First-principles data

ZrHfTi2O8 (P-1); DFT-PBE; atomic volume 11.8 A^3/atom
MoVS2Se2 (P3m1); PBE+D3(BJ); unit cell dimension a 3.220 Å; c 12.08 Å